| formula | symmetry | case | method | remark | result |
|---|---|---|---|---|---|
| substrate-free alpha-Ga$_{2}$O$_{3}$ film (R$\bar{3}$c corundum) with (11$\bar{2}$0) orientation and 6 layers of cations | - | indexed on a 5.0 × 5.0 × 13.4 Å cell, with 4 H2O taken up on each face per 39 Å² cell | PBEsol on r²SCAN+rVV10 geometries | the same calculation in r2SCAN+rVV10 missed its lab check | surface energy σ (mean of both faces, relative to the crystal and free H2O at 0 K) -0.56 J/m2; energy of adsorption on the initially bare film, per H$_{2}$O (negative when energetically favoured) -1.221 eV |
| M-phase (P21/c) ZrO$_{2}$ (001) film with 8 layers of metal ions and vacuum on both sides | - | with 2 H2O taken up on each face per 27 Å² cell | r²SCAN+rVV10 | not checked against measurements; sensitive to the arrangement of H; the k-mesh can miss a band edge | electron affinity measured from the bulk E$_{C}$ to the mean of the two surface vacuum levels 2.25 eV |
| monoclinic ordered Hf$_{0.5}$Zr$_{0.5}$O$_{2}$ | #7 | point defect Fe$_{Hf}$, polar orthorhombic phase, Hf and Zr in alternate (001) planes, charge -1, spin 5/2, about C1 symmetry, nucleus: O with 1 Fe at 2.10 Å, 2 Zr at 2.13 to 2.29 Å and 1 Hf at 2.23 Å, 2.1 Å from the atom with the most spin | PBEsol on HSE06 geometries | - | ¹⁷O hyperfine coupling (A$_{xx}$ + A$_{yy}$ + A$_{zz}$)/3 -8.90 MHz; b(¹⁷O) in A∥ = a + 2b -2.29 MHz; ¹⁷O quadrupolar coupling constant C$_{Q}$ 1.11 MHz; Voronoi spin population of the atom 0.100 electrons |
| dicobalt hexacarbonyl tert-butylacetylene adsorbed on bare W(110) | - | coverage 0.67 per nm², intact | r²SCAN+rVV10 | partly dissociated, with a bond stretched by over 18% | largest-magnitude change in C-O bond length on adsorption (signed) 0.238 Å |
| c-indium(III) oxide | - | point defect Fe$_{In}$, charge 0, spin 5/2, on the In site with 6 O at a mean 2.19 Å, about C2 symmetry, nucleus: O with 3 In at 2.12 to 2.19 Å and 1 Fe at 2.16 Å, 2.16 Å from the atom with the most spin, mean of 2 alike | HSE | - | ¹⁷O hyperfine coupling (A$_{xx}$ + A$_{yy}$ + A$_{zz}$)/3 -7.22 MHz; b(¹⁷O) in A∥ = a + 2b -3.05 MHz; ¹⁷O quadrupolar coupling constant C$_{Q}$ 1.31 MHz; EFG asymmetry (V$_{xx}$ − V$_{yy}$)/V$_{zz}$ 0.33; Voronoi spin population of the atom 0.081 electrons; site-projected net spin of s character (PAW sphere) 0.005 electrons |
| α-cristobalite SiO$_{2}$(101) with a surface OCH$_{3}$ density of 4.9 nm⁻² | - | reaction aniline → C6H6N(CH3)* + H* (in which the surface's O-C bond parts, with what it took from the surface in brackets), 1.63 nm² cell, gas at 10 Pa | transition-state theory on rev-vdW-DF2//r²SCAN+rVV10 | this method missed its lab check on sticking probabilities; a product has no bond to the surface, and might desorb; with estimated vibrations | log10 of the site-normalised net rate (s⁻¹) at 150 °C, parallel reactions not considered -26.7; log10 of the site-normalised net rate (s⁻¹) at 250 °C, parallel reactions not considered -22.0; log10 of the site-normalised net rate (s⁻¹) at 350 °C, parallel reactions not considered -18.8; log10 of the site-normalised net rate (s⁻¹) at 450 °C, parallel reactions not considered -16.5 |
| a-HfO$_{2}$ with Pt(111) top and bottom electrodes | - | O atom (bonded to 3 Hf at 2.00 to 2.10 Å; 3.4 Å into the amorphous HfO2 from the electrode's outer plane) in a stack | r²SCAN ΔSCF | atoms' shifts narrowly missed their lab check; one small model of the interface; the stack has a lower, rebuilt form; the oxide's binding energies are probably too high | Fermi-level-referenced O 1s binding energy (calibrated with one measured line) 529.39 eV |
| O(2×1)/Mo(110) with threefold-hollow adsorption at θ_O = 0.5 | - | N atom (bonded to O and N, and to 2 Mo of the surface) of intact adsorbed N2O, coverage 0.89 per nm² | r²SCAN+rVV10 | at best metastable, as a reacted form is lower | N-O bond distance 1.31 Å; interatomic distance between bonded N atoms 1.33 Å; minimum adsorbate–substrate bond length d(N–Mo) 2.05 Å; d$_{max}$(N–Mo_surf) 2.30 Å; Δz above the uppermost heavy atom of the adsorbate-free surface 0.4 Å |